First-principles data

Compound, Space group, System, Theory, Result
ScPd₃, Fm3̄m, -, r2SCAN+rVV10, density 9.55 g/cm³; cohesive energy 5.10 eV/atom; states at Fermi level 0.394 per eV per atom
Ag4P3, P1, -, r2SCAN+rVV10, density 6.92 g/cm³; energy above competing phases 34 meV/atom; cohesive energy 3.32 eV/atom; states at Fermi level 0.13 per eV per atom
LiCuO₂, R3̄m, -, r2SCAN+U, density 4.98 g/cm³; energy above competing phases 9 meV/atom
Hg₃Cd₄Te₆I₂, P3m1, -, r2SCAN+rVV10, density 6.46 g/cm³; energy above competing phases 20 meV/atom; cohesive energy 2.09 eV/atom
ScRuTe₃, P2₁/m, spin-restricted, r2SCAN+rVV10, density 6.72 g/cm³; cohesive energy 4.44 eV/atom; states at Fermi level 0.491 per eV per atom
Mn₄Os₂O₉, P3̄c1, -, r2SCAN+U, density 7.31 g/cm³
ScRu3Ge, P21/m, -, r²SCAN, density 8.97 g/cm³; energy above competing phases 192 meV/atom; cohesive energy 5.68 eV/atom; states at Fermi level 0.82 per eV per atom
Pd₂CoSb, Fm3̄m, -, PBEsol, density 10.80 g/cm³; energy above competing phases 280 meV/atom; states at Fermi level 1.20 per eV per atom
TiWC2, R-3m, -, r²SCAN, density 10.42 g/cm³; cohesive energy 7.47 eV/atom; states at Fermi level 0.29 per eV per atom
Ba5GeN2, Pmmn, no spin, r²SCAN, density 4.96 g/cm³; cohesive energy 3.53 eV/atom
Cd₈Os₃Nb₅O₂₈, R3̄m, -, r²SCAN, density 7.20 g/cm³; cohesive energy 5.22 eV/atom
KAg₃P, P6₃/mmc, -, r²SCAN, density 5.68 g/cm³; cohesive energy 2.57 eV/atom; states at Fermi level 0.29 per eV per atom